crystal, symmetry, theory, density of electronic states g(E) within roughly 0.2 eV on either side of the Fermi level [states/eV per atom]
Sn2CGe, P63mc, r²SCAN, 0.175